Simulation summary

Mg8Au2In (space group Imm2) by r2SCAN → interband part of Im ε(ω) at a photon energy of 0.5 eV 83, interband part of Im ε(ω) at a photon energy of 0.75 eV 45, interband part of Im ε(ω) at a photon energy of 1 eV 29, interband part of Im ε(ω) at a photon energy of 1.25 eV 38, interband part of Im ε(ω) at a photon energy of 1.5 eV 47, interband part of Im ε(ω) at a photon energy of 2 eV 21
MgCo2F6 (space group R3) by HSE06 → calculated minimum direct band gap 4.80 eV